{"formula": "Bi solute atom at the [001] symmetric tilt Σ5 (310) grain boundary in face-centred cubic Cu", "case": "on a Cu site at a distance of 1.1 Å from the grain boundary plane, 1 solute atom per 0.81 nm² of boundary", "xc": "r2SCAN meta-GGA", "remark": "this method missed its lab check", "segregation energy from a substitutional site in bulk Cu (negative if bound) [eV]": -0.87}